Computed values

Ga2AlNAs2 (Imm2) by DFT-PBEsol (remark: doubtful) => GH 48.93 GPa, Hill-averaged Young's modulus 124.9 GPa, Hill-averaged Poisson ratio 0.276, estimated Vickers hardness (empirical correlation) 7.389 GPa, longitudinal sound speed in the polycrystalline material 5.581 km s⁻¹, polycrystalline transverse sound velocity 3.105 km s⁻¹
GaAlSe3 (R-3c) by DFT-PBEsol => average volume per atom 21.5 Å³/atom
LiAgO (I4/mmm) by MACE-MPA-0+D3(BJ) (machine-learned potential) => formation energy per atom -1.13 eV atom⁻¹
GeHfO4 (P-6m2, no. 187) by SevenNet-0 (machine-learned potential) => wavenumber of the lowest-lying optical phonon at the Brillouin zone centre (negative if imaginary) -79.58 cm^-1